{"formula": "tetragonal MnGaGe", "sg": "#129", "xc": "r2SCAN meta-GGA", "calculated E_gap [eV]": 0.0}